DFT results

Mg3CdTe4 [P-43m], Ti on Cd's site, an ordered alloy
functional: r²SCAN+rVV10
Q_Bader(Ti), q = +2: 1.57 e
Q_Bader(Ti), q = +1: 1.48 e
Q_Bader(Ti), q = 0: 1.25 e